Simulation summary

r2SCAN with spin–orbit coupling run on K2Au2ThTe4 in C2/m finished: r2SCAN gap with the coupling = 0.65 eV
r2SCAN with spin–orbit coupling run on Cs4U3Mo3O20 in #1 finished: r2SCAN gap with the coupling = 2.01 eV
r2SCAN with spin–orbit coupling run on KScTeSe in R3m finished: r2SCAN gap with the coupling = 0.92 eV
r2SCAN with spin–orbit coupling run on C12H8O4 in #2 finished: r2SCAN gap with the coupling = 2.29 eV
r2SCAN with spin–orbit coupling run on BiGa2AlS6 in C2/c finished: r2SCAN gap with the coupling = 1.43 eV
r2SCAN with spin–orbit coupling run on Cs6AuBr2Cl3 in #12 finished: r2SCAN gap with the coupling = 3.72 eV
r2SCAN with spin–orbit coupling run on CsAlH5As3O12 in Cc finished: r2SCAN gap with the coupling = 4.52 eV
r2SCAN with spin–orbit coupling run on Ba2AlNbS6 in #166 finished: r2SCAN gap with the coupling = 0.37 eV
r2SCAN with spin–orbit coupling run on orthorhombic RuTe2 finished: r2SCAN gap with the coupling = 0.45 eV [measured: RuTe2 (phase not stated): band gap = 0.25 eV]
r2SCAN with spin–orbit coupling run on C10H16Br2N2O2S in #2 finished: r2SCAN gap with the coupling = 3.78 eV
r2SCAN with spin–orbit coupling run on Rb3TaTe2Se2 in #42 finished: r2SCAN gap with the coupling = 1.87 eV
r2SCAN with spin–orbit coupling run on BaZnSnF6 in #143 finished: r2SCAN gap with the coupling = 4.61 eV